Simulation summary

PBE+D3 run on Ge18SnC5 in P31m (remark: doubtful: it includes the strain energy of another functional's geometry) finished: mixing energy relative to Ge₃Sn and Ge₃C in the P3m1 structure = 26.18 meV atom⁻¹